Formula & Symmetry & Case & Theory & Remark & Result \\
\hline
Fe & Im-3m & Ta on Fe's site at the 1/2⟨111⟩ edge dislocation, Burgers vector 1/2⟨111⟩, line along ⟨112⟩, glide plane (110), one defect per 7.0 Å of line & RPBE & functionals differ widely in iron & local magnetic moment of Ta in the bulk host (Hirshfeld partitioning) 0.58 μB \\
gas-phase reaction MoH2Cp2 + Si(OCH3)(OSiH3)3 → MoH(OSi(OSiH3)3)Cp2 + CH4 & - & second reactant: a molecular model of a methoxy group; surface modeled: silica & r²SCAN-D4//ωB97X-D3(BJ) & not checked against measurements & 298 K enthalpy of the transition structure for elementary step 2 of 2 on the singlet PES relative to infinitely separated reactants 69.5 kJ/mol \\